Simulation summary

crystal & symmetry & system & functional & complex binding energy (Fermi energy at mid-gap, energy released on pairing) [eV] & complex binding energy (Fermi energy at the conduction band edge, energy released on pairing) [eV] & complex binding energy (neutral pair from neutral constituents, energy released on pairing) [eV] \\
\hline
monoclinic ZrO$_2$ & P2$_1$/c, No. 14 & Nb–N complex (Nb$_{Zr}$–N$_{O}$) & hybrid DFT (HSE06) & 0.60 & -0.21 & 2.87 \\